Computed values

[r2SCAN+rVV10] monoclinic BiCdO2I (P21/m): number of electrons in occupied 2p states per O atom = 5.1, O 2p-band center vs. VBM (occupied states) = -2.72 eV, number of electrons in occupied 5p states per I atom = 5.5, I 5p-band center vs. VBM (occupied states) = -1.57 eV
[r2SCAN+U] PbMn3(PO4)3 (Imma): main component V_zz of the EFG tensor at Pb = 4.42 ×10²¹ V/m², Pb quadrupolar asymmetry parameter η_Q = 0.13
[r²SCAN] orthorhombic NaCuCd2F8 (Cmmm): energy above hull (E_hull) = 33 meV per atom, cohesion energy = 3.47 eV atom⁻¹, crystallographic density D_x = 4.69 g/cc
[r2SCAN+rVV10] SrAg2TeSe (P3m1): formation energy from the elements = -0.9 eV atom⁻¹
[r²SCAN] rhombohedral YRu2RhGa4 (R-3m): elastic shear modulus = 62.5 GPa, Young's modulus of elasticity = 162 GPa, Poisson ratio = 0.30, crystallographic density D_x = 8.64 g/cc, K = 128 GPa, universal anisotropy index A^U = 1.8
[r2SCAN+rVV10] La10Sb3Se7 (C2/m): shortest La–Se bond length = 3.04 Å, shortest La–Sb bond length = 3.13 Å
[r²SCAN] orthorhombic Li2MgSbS4 (Imma): reflectance at 450 nm = 25 %, reflectance at 550 nm = 23 %, reflectance at 633 nm = 21 %, reflectance at 650 nm = 21 %
[r²SCAN] orthorhombic La2Pd (Pnma): density of states at the Fermi level = 1.04 per eV per atom
[r2SCAN+rVV10] monoclinic Sr3Al2Sb4 (C2/c): bulk modulus = 40 GPa
[r²SCAN] rhombohedral Sr2Ag2Zn15 (R-3m): elastic shear modulus = 39.3 GPa, Young's modulus of elasticity = 100 GPa, Poisson ratio = 0.27, crystallographic density D_x = 7.11 g/cc, K = 73.5 GPa, universal anisotropy index A^U = 0.12
[r²SCAN] rhombohedral Na3LiMo2O8·6H2O (R3c): energy separation ΔE to the next valence band = 0.00 eV
[r²SCAN] hexagonal La2Pd2SbP (P-6m2): ħω_p = 1.51 eV, root-mean-square Fermi velocity = 2.61 ×10⁵ m/s, λ × ρ_0 = 76.5 ×10⁻¹⁶ Ω m², lowest free-carrier plasma energy = 0.53 eV, largest principal plasma frequency = 1.81 eV, ρλ along the most favorable axis = 54.7 ×10⁻¹⁶ Ω m²